First-principles data

RPBE//r2SCAN+rVV10 run on clean Si(001) (2×1) with two atomic layers of Ge on top, neutral In atom on Si's site, 2.36 nm² simulation cell (remark: r2SCAN+rVV10 missed its lab check) finished: E_seg(9→3), inter-row site, negative = favourable = -0.85 eV, energy of the atom in the fourth layer between the dimer rows relative to the ninth layer = -0.53 eV, ΔE(9→6), negative when favorable = -0.16 eV
r2SCAN+rVV10 run on clean Si(001)-2×1, with its top two layers of Ge, neutral Ga atom on Si's site, 2.36 nm² cell (remark: this method missed its lab check) finished: E_seg(9→3), inter-row site, negative = favourable = -0.46 eV, energy of the atom in the fourth layer between the dimer rows relative to the ninth layer = -0.27 eV, E_seg(9→4), site below a dimer row, negative = favourable = -0.11 eV, ΔE(9→6), negative when favorable = -0.07 eV
HSE06-D3(BJ)//r2SCAN+rVV10 run on clean Si(001)-2×1, with its top two layers of Ge, neutral Al atom on Si's site, 2.36 nm² cell (remark: r2SCAN+rVV10 missed its lab check; its electronic state is in doubt) finished: E_seg(9→3), inter-row site, negative = favourable = -0.62 eV, energy of the atom in the fourth layer between the dimer rows relative to the ninth layer = -0.36 eV, E_seg(9→4), site below a dimer row, negative = favourable = -0.22 eV, ΔE(9→6), negative when favorable = -0.09 eV